Calculations on Co5GaC2 [Immm] (+0.5% biaxial strain in the (001) plane) with DFT-r2SCAN (remark: doubtful: it relaxed to a cell whose proportions differ from the given one's by over 8%) yield a volume of 10 Å³/atom. Calculations on CaCuZn2Se4 [I-42m] with DFT-PBEsol yield a volume of 24 Å³/atom. Calculations on NaB6C [Amm2] (+3% biaxial strain in the (001) plane) with DFT-HSE06 yield a volume of 8 Å³/atom. Calculations on In2Se3S2 [Cm] with DFT-PBEsol yield a volume of 25 Å³/atom. Calculations on Li8Cu [I4/mmm] with PET-OMat-S (machine-learned potential) yield a volume of 17 Å³/atom. Calculations on ScInO3 [R-3] with AM05 yield a volume of 13 Å³/atom. Calculations on PbSn2HgSe4 [Imma] (Imma configuration, 62% heteroatomic pairs) with PET-OMat-S (machine-learned potential) yield a volume of 28 Å³/atom. With r2SCAN+SOC, we obtain for La4CoAg2 [C2/m] (at 6 GPa) a volume of 24 Å³/atom.